First-principles data

| Crystal | Space group | Case | Theory | Remark | Result | experiment |
|---|---|---|---|---|---|---|
| Y2TeSe3 | P-4m2 | - | PBEsol+SOC | - | density of electronic states g(E) within roughly 0.2 eV on either side of the Fermi level 0.166 states/eV per atom | - |
| monoclinic La2SeSO6Cl2 | Pm, #6 | - | MACE-MPA-0+D3(BJ) (machine-learned potential) | - | cell volume per atom 23 Å³/atom | - |
| hexagonal PdTaGe | P6_3mc, #186 | - | PBEsol | - | density of electronic states g(E) within roughly 0.2 eV on either side of the Fermi level 0.650 states/eV per atom; polycrystalline shear modulus in the Voigt-Reuss-Hill approximation 54.26 GPa; Hill-averaged Young's modulus 148.3 GPa; second-order elastic constant C11 282.9 GPa; second-order elastic constant C12 188.4 GPa; second-order elastic constant C13 129.9 GPa | - |
| defect chalcopyrite cadmium gallium telluride | I-4, #82 | - | PET-OMat-S (machine-learned potential) | - | lattice thermal conductivity at room temperature, averaged over x, y and z 2.897 W/(m·K); κL (⊥ c, 300 K) 2.697 W/(m·K); lattice thermal conductivity in the c direction at room temperature 3.296 W/(m·K); lattice thermal conductivity (κxx + κyy + κzz)/3 at room temperature with one isotope per element 2.938 W/(m·K) | - |
| monoclinic MgCu2SiSeTe3 | Cm, #8 | - | r2SCAN+SOC | doubtful | conduction-band effective mass 0.36 mₑ | - |
| orthorhombic TiCs2Se3 | Cmcm, #63 | +2% equibiaxial strain in (010) | r2SCAN | - | cell volume per atom 36 Å³/atom | - |
| rhombohedral CdMgS2 | R3m, #160 | at p = 6 GPa | PET-MAD-S 1.6+D3(BJ) (machine-learned potential) | - | cell volume per atom 22 Å³/atom | - |
| monoclinic C5Si3 | Cm, #8 | - | r2SCAN+SOC | - | cell volume per atom 9 Å³/atom | - |
| rhombohedral AlBP2 | R3m, #160 | +2% [0001] uniaxial strain, lateral dimensions fixed | LDA | - | computed Eg (direct) 1.524 eV | - |
| orthorhombic Mg2BaSe2S | Imm2, #44 | - | HSE06 | - | highest phonon frequency at q = 0 for the cell used in the calculation 309.2 cm⁻¹; mixing energy relative to BaMg2S3 and BaMg2Se3 in the Immm structure 1.760 meV atom⁻¹ | - |
| hexagonal GaTi6As2 | P-62m, #189 | - | PET-OMat-S (machine-learned potential) | without LO-TO splitting | highest optical phonon frequency at Γ 328 cm⁻¹ | - |
| tetragonal GaAgGeSe4 | I-4, #82 | +2.4% axial strain in the [100] direction | ωB97X | - | cell volume per atom 26 Å³/atom | - |
| orthorhombic AgTi | Pmma, #51 | +1.2% equibiaxial strain in (010) | HSE06 | - | lowest Γ-point phonon frequency excluding acoustic modes (imaginary reported as negative) 83.64 cm⁻¹ | - |
| diamond cubic tin | - | +4.5% equibiaxial strain in (001) | r2SCAN | - | crystal density 5.327 g cm⁻³; average distance from each atom to its closest neighbor 2.891 Å; shortest Sn–neighbor distance in the first coordination shell 2.891 Å; distance from Sn to its farthest first-shell neighbor 2.891 Å; perpendicular strain ε⊥ along the (001) normal -4.323 % | unstrained Sn (α, Fd-3m): density = 5769 kg/m³ (293 K) |
| tetragonal V4ZrHf3Ge4 | I4mm, #107 | - | PBEsol | - | cell volume per atom 16 Å³/atom | - |
| tetragonal LuSi2 (lutetium disilicide) | I4_1/amd, #141 | - | r2SCAN | - | ρ0λ along c 9.456 10⁻¹⁶ Ω m² | - |